Simulation summary

Task: estimate the DFT (r2SCAN) result for orthorhombic KInSn₂ (P2₁2₁2₁).
Answer: formation energy -0.3 eV per atom

Q: What does DFT (r2SCAN) give for orthorhombic CaLaW₄Si₄C₂ (Cmmm) (spin-paired calculation)?
A: The formation energy is -0.3 eV per atom.

Q: What does DFT (r2SCAN) give for hexagonal RbCu₄SeS₃ (P-6m2)?
A: The formation energy is -0.4 eV per atom.

Q: What does r2SCAN+rVV10 give for trigonal Hf₃Te₄S (P-3m1)?
A: The formation energy is -1.1 eV per atom.

Task: estimate the DFT (r2SCAN) result for orthorhombic LaTiTaO₆ (Pna2₁).
Answer: formation energy -3.5 eV per atom

Task: estimate the DFT (r2SCAN) result for orthorhombic YIrPtSi (Cmcm).
Answer: formation energy -1.3 eV per atom

Task: estimate the DFT (r2SCAN) result for rhombohedral TiNi₃ (R-3m).
Answer: formation energy -0.5 eV per atom
In experiments on TiNi3 (hexagonal, P63/mmc), the formation enthalpy is -33.5 kcal/mol, or -0.363 eV/atom (298 K).

Q: What does DFT (r2SCAN) give for Ni3S2 (Ia-3d)?
A: The formation energy is -0.2 eV per atom.
In experiments on Ni3S2 (R32), the formation enthalpy is -216 kJ/mol (298 K).

Task: estimate the DFT-PBE result for monoclinic Sm₂Rh₁₅ (C2/m).
Answer: formation energy -0.2 eV per atom

Q: What does r2SCAN+rVV10 give for zinc-blende AlP (F-43m)?
A: The formation energy is -0.7 eV per atom.
When it is measured, the formation enthalpy is -39.3 kcal/mol (298 K).

Q: What does r2SCAN+rVV10 give for tetragonal CaFeSi (P4/nmm)?
A: The formation energy is -0.4 eV per atom.

Task: estimate the DFT-PBE result for Ti2Mo2AlC3 (P63/mmc).
Answer: formation energy -0.6 eV per atom

Task: estimate the r2SCAN+rVV10 result for triclinic AgTaCl₇ (P-1).
Answer: formation energy -1.3 eV per atom

Q: What does r2SCAN+rVV10 give for orthorhombic Rb₂CuInCl₆ (Cmc2₁) (spin-paired calculation)?
A: The formation energy is -1.7 eV per atom.

Task: estimate the DFT-PBE result for monoclinic NaBi₃S₅ (C2/m).
Answer: formation energy -0.5 eV per atom

Task: estimate the DFT (r2SCAN) result for CdZrF6 (R-3).
Answer: formation energy -3.4 eV per atom

Task: estimate the r2SCAN+rVV10 result for orthorhombic BaMgI₄ (Pnma).
Answer: formation energy -1.6 eV per atom

Q: What does DFT-PBE give for colquiriite-type LiSrGaF₆ (P-31c)?
A: The formation energy is -3.2 eV per atom.

Task: estimate the DFT-PBE result for Ta4CrSiB2 (I4/mcm) (no spin).
Answer: formation energy -0.7 eV per atom

Task: estimate the DFT (r2SCAN) result for BaPb2F6 (P4mm).
Answer: formation energy -3.0 eV per atom

Task: estimate the r2SCAN+D4 result for rhombohedral YGaTe₂ (R-3m).
Answer: formation energy -1.1 eV per atom

Task: estimate the DFT-PBE result for rhombohedral FeCrO₃ (R-3).
Answer: formation energy -1.6 eV per atom

Q: What does hybrid DFT (HSE06) give for rhombohedral SrHgF₂ (R-3m)?
A: The formation energy is -2.9 eV per atom.

Task: estimate the DFT (r2SCAN) result for tetragonal Ti₆PdAg₂ (I4/mmm).
Answer: formation energy -0.2 eV per atom